DFT results

With DFT-PBEsol, we obtain for La4Au3Zn (P4/mmm, #123) (P = 8 GPa) a density of states within about 0.2 eV of the Fermi energy of 0.849 states/eV per atom. With r²SCAN+D4, we obtain for NaSrAlH6 (F-43m) a conduction-band effective mass of 0.53 m_0. With SevenNet-0 (machine-learned potential), we obtain for Sr2ZnAl7 (P-4m2) a shear modulus (VRH average) of 12.64 GPa, an aggregate Young's modulus Y (VRH) of 34.96 GPa, an elastic stiffness constant C11 of 70.17 GPa, an elastic stiffness constant C12 of 27.52 GPa, an elastic stiffness constant C13 of 45.07 GPa and an elastic stiffness constant C33 of 79.74 GPa. With DFT (LDA), we obtain for YAg2In (I4/mmm, #139) a density of states within about 0.4 eV of the Fermi energy of 0.376 states/eV per atom. Calculations on AlHfTaO6 (P42nm, #102) (in the unit cell of ScHfTaO6) with DFT (r2SCAN) yield a lowest zone-center optical phonon frequency (negative if imaginary) of 38.20 1/cm, an average electronic part of the relative permittivity of 4.399, a zero-frequency electronic refractive index (directional average) of 2.097 and a birefringence Δn (n_e − n_o) of 0.132. With hybrid DFT (HSE06), we obtain for Mo4W5 (P-3m1, #164) a density of states within about 0.2 eV of the Fermi energy of 0.373 states/eV per atom. With r²SCAN+rVV10, we obtain for YSc2In3N6 (P3m1) a conduction-band effective mass of 0.56 m_0. Calculations on RbInF2Cl2 (P4/mmm, #123) with mBJ yield a median optical transition energy of 13.04 eV. With DFT (r2SCAN), we obtain for CdZn5SSe5 (Pm, #6) (in the unit cell of MgZn5SSe5) a lowest zone-center optical phonon frequency (negative if imaginary) of 38.41 1/cm, an average electronic part of the relative permittivity of 6.273 and a zero-frequency electronic refractive index (directional average) of 2.505. With DFT-PBEsol, we obtain for Rb2K2OBr2 (I4/mmm, #139) a conduction-band effective mass of 0.36 m_0. With r²SCAN+rVV10, we obtain for Sn2PbGeSe2Te2 (Pm, #6) (biaxial ε_∥ = -0.8%, (001) plane) a cell parameter a of 4.636 Å, a unit cell dimension b of 4.213 Å, a cell parameter along the c axis of 11.83 Å, a ρ_calc of 6.689 g/cc, an average nearest-neighbor distance ⟨d_NN⟩ of 2.757 Å and a shortest Te–X distance (X in the first shell) of 2.714 Å. With DFT (LDA), we obtain for CaNbNO2 (P4mm, #99) (remark: doubtful) a harmonic mean of the directional hole effective masses of 0.595 m_0.